Calculated properties

When the (100) facet of monoclinic Sr₂Ag₂In in C2/c, #15 (t_film = 10.3 Å) is calculated with PET-OMat-S (machine-learned potential), the surface energy is 0.48 J/m2. When neutral hydrogen at an interstitial site (Hᵢ) in tetragonal Ca₂Ir₂GeSi in P4mm, #99 (24 atoms per supercell) is calculated with r2SCAN meta-GGA, the density of states within about 0.4 eV of the Fermi level is 0.403 states/eV per atom.